First-principles data

Task: estimate the ωB97M-V//ωB97X-D3(BJ) result for the gas-phase dissociation AsH(tBu)⁻ → AsH⁻ + tBu (remark: not checked against measurements).
Answer: E_diss at 0 K 2.25 eV